DFT results

Be2PoTe in P3m1 by r2SCAN+rVV10 -> bulk modulus 56 GPa
N5Si4 in C2/m by r2SCAN -> bulk modulus 199 GPa
Ca2Pb3V3O12F in P63/m, no spin by r2SCAN -> bulk modulus 66 GPa
Cu2NiO4Tc in P-1 by r2SCAN+U -> bulk modulus 149 GPa
Bi4LaTi3 in Fmmm by r2SCAN+rVV10 -> bulk modulus 75 GPa
Ni9Pt in Cmmm by r2SCAN -> bulk modulus 219 GPa
Al2Mg3P4 in P-42m by r2SCAN -> bulk modulus 70 GPa
silicon monosulfide (SiS) in Cmcm by r2SCAN+rVV10 -> bulk modulus 32 GPa
Ag12S18SnTi5 in P1 by r2SCAN+rVV10 -> bulk modulus 77 GPa
Y4Mg4ON2Se5BrF in P-1 by r2SCAN+rVV10 -> bulk modulus 81 GPa
Mg8AlSi7As16 in P-4 by r2SCAN -> bulk modulus 64 GPa
Ni5CuZn2N in P4/mmm by r2SCAN -> bulk modulus 196 GPa
C8Mg3V7 in I4/m by r2SCAN -> bulk modulus 186 GPa
CsHf4N9Ta2 in P-1 by r2SCAN -> bulk modulus 80 GPa
Y6AgBi2 in P-62m by r2SCAN -> bulk modulus 58 GPa
Rb2HfSi3O9 in P63/m by r2SCAN -> bulk modulus 71 GPa
Hg11Te12 in P-42m by r2SCAN+rVV10 -> bulk modulus 36 GPa
Al4Gd3NO11Si in F222 by r2SCAN -> bulk modulus 187 GPa
N4NaSi6 in P1 by r2SCAN -> bulk modulus 141 GPa
Na2InGaSe4 in P2/m by r2SCAN -> bulk modulus 37 GPa
FePd3V2 in P4/mmm by r2SCAN -> bulk modulus 130 GPa
MnAl35ON35 in P3m1 by r2SCAN -> bulk modulus 207 GPa
AsLaO6Si in P312 by r2SCAN -> bulk modulus 180 GPa
CoO7Sn3 in P-1 by r2SCAN -> bulk modulus 178 GPa
ScIrTe4 in P2/m by r2SCAN+D4 -> bulk modulus 36 GPa
Al2Ho3Ni6 in Im-3m by r2SCAN -> bulk modulus 112 GPa
O5Sc2V in P1 by r2SCAN+U -> bulk modulus 183 GPa
As2InTe2Y3 in P63/mmc by r2SCAN -> bulk modulus 48 GPa
Hf3P2N2 in R-3m by r2SCAN -> bulk modulus 162 GPa
GeLa2SrTe2 in P-3m1 by r2SCAN+rVV10 -> bulk modulus 50 GPa
B10N4O9 in Amm2 by r2SCAN -> bulk modulus 47 GPa
Ag2CdGeS4 in Pc by r2SCAN+rVV10 -> bulk modulus 61 GPa